Calculated properties

According to r²SCAN+rVV10, C12H14Cl2 (P21/c) has an energy of formation of -0.1 eV per atom.
At the r²SCAN+rVV10 level, La₂GdSb₃ (No. 164) shows a magnetisation of 0.41 T and a spin polarisation at Fermi level of 23 %.
At the r²SCAN+rVV10 level, Ag₅AsSe₄ (No. 1) shows an energy of formation of -0.1 eV per atom.
According to r2SCAN, CoNi₂PdAl₄ (No. 166) has an electrons per atom (filled shells, Co 3d) of 8.0, a band centre from the Fermi level (filled shells, Co 3d) of -2.24 eV, an electrons per atom (filled shells, Ni 3d) of 8.9, a band centre from the Fermi level (filled shells, Ni 3d) of -2.35 eV, an electrons per atom (filled shells, Pd 4d) of 9.4 and a band centre from the Fermi level (filled shells, Pd 4d) of -4.57 eV.
At the r²SCAN+rVV10 level, Ba₂MgPd₃Sb₄ (No. 115) shows a permittivity at 633 nm (ε1) of 1.1 and a permittivity at 633 nm (ε2) of 5.8.
At the r2SCAN level, CuAl₂Cr₃Se₈ (No. 160) shows a largest spin moment within a sphere of 2.91 μB.
According to r²SCAN+rVV10 shifted to the HSE06 gap, C₃₄H₂₆ (No. 2) has a refractive index at long wavelengths of 2.00, an electronic permittivity of 4.00, a refractive index at 589 nm of 2.27, a birefringence at long wavelengths of 0.661, a birefringence at 589 nm of 1.185 and an onset of direct absorption at 1 per μm of 2.57 eV.
According to r2SCAN, SrNiZn₁₁ (No. 12) has a resistivity times mean free path along worst axis of 14.2 ×10⁻¹⁶ Ω m².
According to r2SCAN, Y₂PdAu₃ (No. 25) has a states at the Fermi level per eV per atom of its element (Y 4d) of 0.83, a states at the Fermi level per eV per atom of its element (Pd 4d) of 0.14 and a states at the Fermi level per eV per atom of its element (Au 5d) of 0.055.
According to r²SCAN+rVV10, La₄GeS₃ (No. 139) has a resistivity times mean free path along worst axis of 25.4 ×10⁻¹⁶ Ω m².
According to r2SCAN, MgZn₄Ge (No. 216) has a mean Bader basin volume (Mg) of 6.7 Å³, a mean Bader basin volume (Zn) of 17.1 Å³ and a mean Bader basin volume (Ge) of 22.8 Å³.
According to r²SCAN+rVV10 shifted to the HSE06 gap, C₁₈H₁₂Br₂ (No. 14) has a refractive index at long wavelengths of 2.07, an electronic permittivity of 4.29, a refractive index at 589 nm of 2.37, a birefringence at long wavelengths of 0.160, a birefringence at 589 nm of 0.433 and an onset of direct absorption at 1 per μm of 2.23 eV.
At the r2SCAN level, CaY₂Pd₄Ga₂ (No. 12) shows a states at the Fermi level of 0.51 per eV per atom.
According to r2SCAN, Y3ZrO (Pm-3m) has a plasma frequency of 2.35 eV, a rms Fermi velocity of 2.62 ×10⁵ m/s and a resistivity times mean free path of 24.8 ×10⁻¹⁶ Ω m².
According to r²SCAN+rVV10, Hg₂TcI₈ (No. 12) has a sizes of spin moments (with spin-orbit coupling, Tc) of 2.22 μB.
At the r2SCAN level, Cu₃TeS₂ (No. 12) shows a mean Bader basin volume (Cu) of 13.6 Å³, a mean Bader basin volume (Te) of 28.9 Å³ and a mean Bader basin volume (S) of 22.5 Å³.